First-principles data

α-quartz SiO₂ [P3₂21], arsenic replacing silicon complexed with interstitial oxygen, charge -1, atom: As with 5 O at 1.73 to 1.80 Å, part of the defect by r2SCAN ΔSCF (remark: such values missed their lab check) => ΔEB(As 3d) relative to As_Si (q = +1) -3.50 eV, As 3d initial-state CLS vs. As_Si (q = +1) -3.37 eV, final-state contribution to the As 3d core-level shift relative to As on the Si site in charge state +1 -0.13 eV
HfO₂ on (110)-oriented GaAs, As atom (bonded to 3 Ga at 2.42 to 2.49 Å and 2 Hf at 2.85 Å; 1.3 Å into the GaAs from the interface) in a stack by r2SCAN ΔSCF on HSE06 geometries (remark: atoms' shifts narrowly missed their lab check; one small model of the interface) => EB − ⟨EB⟩ for As 3d (average taken inside the GaAs) -0.12 eV
cubic GaAs, phosphorus replacing gallium, charge 0, atom: As with 1 P at 2.35 Å and 3 Ga at 2.48 to 2.50 Å, 2.4 Å from the defect by HSE06 ΔSCF on r2SCAN geometries (remark: such values missed their lab check; metastable, as the same atoms form a lower defect; one k-point can split like atoms by about 0.3 eV) => As 3d XPS chemical shift relative to the defect-free host 0.39 eV
CuAu-I ordered InGaAs₂, interstitial arsenic, In and Ga in alternate (001) planes (the real alloy is mostly random), charge +1, atom: As with 1 Ga at 2.33 Å and 2 As at 2.44 Å, part of the defect by r2SCAN ΔSCF (remark: such values missed their lab check; one k-point can split like atoms by about 0.3 eV) => As 3d XPS chemical shift relative to the defect-free host 0.65 eV, As 3d BE shift due to initial-state effects, relative to the perfect lattice 0.62 eV, final-state contribution to the As 3d core-level shift relative to the perfect crystal 0.03 eV
cubic BAs, zinc replacing boron, charge -1, atom: As with 3 B at 2.05 Å and 1 Zn at 2.27 Å, 2.3 Å from the defect by r2SCAN ΔSCF (remark: such values missed their lab check) => As 3d XPS chemical shift relative to the defect-free host -1.11 eV, As 3d BE shift due to initial-state effects, relative to the perfect lattice -1.10 eV, final-state contribution to the As 3d core-level shift relative to the perfect crystal -0.01 eV